{"formula": "β-Si₃N₄(0001) with 6.0 NH₂/nm² and 6.0 NH/nm²", "case": "band of the scissor of NH2 bonded to Si (2 modes per cell) at the reacting site after the step N-H* + HfCp(NMe2)3 → N-Hf(C5H5)(NMe2)2* + HNMe2, 1.5 nm² cell", "xc": "GGA-PBEsol", "remark": "not checked against measurements; the product may have lower forms", "I_IR per cell (E ⊥ surface) [km/mol]": 12}
{"formula": "otherwise H-covered Ge(110)", "case": "band of the Ge-H stretch of GeH bonded to three Ge (2 modes per cell) at the reacting site before the step Si2H6(g) → Si2H5* + H* (at two bonded surface atoms (bare Ge and bare Ge)), 1.4 nm² cell", "xc": "GGA-PBEsol", "remark": "not checked against measurements", "I_IR per cell (E ⊥ surface) [km/mol]": 29}
{"formula": "AlN(101̄0) slab with a single H adsorbed on every top-layer N and a single NH₂ on every top-layer Al", "case": "band of the bend of NH bonded to three Al (the 3rd highest in wavenumber of 3 such; 2 modes per cell) at the reacting site after the step N-H* + HfCl4 → N-HfCl3* + HCl, 0.9 nm² cell", "xc": "GGA-PBEsol", "remark": "not checked against measurements; the product may have lower forms; rough, from few k-points", "infrared intensity per cell, sum of the two in-plane polarizations [km/mol]": 360}
{"formula": "hydrogen-terminated silicon (100)-(2×1) with one hydrogen atom at each end of every dimer", "case": "band of the symmetric C-H stretch of CH3 bonded to N (3 modes per cell) at the reacting site after the step Si-H* + Hf(NEtMe)4 → Si-Hf(NEtMe)3* + HNEtMe, 1.2 nm² cell", "xc": "GGA-PBEsol", "remark": "not checked against measurements; the product may have lower forms; rough, from few k-points", "infrared intensity per cell, sum of the two in-plane polarizations [km/mol]": 210}
{"formula": "α-cristobalite SiO₂(101) with a single-silanol density of 4.9 nm⁻²", "case": "band of the umbrella of CH3 bonded to N (4 modes per cell) at the reacting site after the step O-H* + SiMe2(NMe2)2 → O-SiMe(NMe2)2* + CH4, 1.6 nm² cell", "xc": "GGA-PBEsol", "remark": "not checked against measurements; the product may have lower forms; rough, from few k-points", "infrared intensity per cell, sum of the two in-plane polarizations [km/mol]": 11}
{"formula": "aminated monoclinic HfO2(001), with 3.8 bridging NH2 and 3.8 bridging OH per nm²", "case": "band of the wag of NH2 bonded to two Hf (mixed with the twist of NH2 bonded to two Hf; 4 modes per cell), 1.1 nm² cell", "xc": "rev-vdW-DF2", "remark": "not checked against measurements", "I_IR per cell (E ⊥ surface) [km/mol]": 2.3}
{"formula": "hydroxylated wurtzite ZnO(0001), with 5.6 bridging OH per nm²", "case": "band of the bend of OH bonded to Mo and Zn (the lower in wavenumber of 2 such; one mode per cell) at the reacting site after the step O-H* + MoO2Cl2 → O-MoO2Cl* + HCl, 1.1 nm² cell", "xc": "GGA-PBEsol", "remark": "not checked against measurements; the slab has an unscreened polarization field; the product may have lower forms; rough, from few k-points", "infrared intensity per cell, sum of the two in-plane polarizations [km/mol]": 66}
{"formula": "amorphous Al2O3 with 7.2 OH per nm²", "case": "band of the bend of OH bonded to two Al (the 2nd highest in wavenumber of 6 such; one mode per cell), 1.1 nm² cell", "xc": "rev-vdW-DF2", "remark": "not checked against measurements; one small patch, and a learned potential made the glass", "I_IR per cell (E ⊥ surface) [km/mol]": 1.2}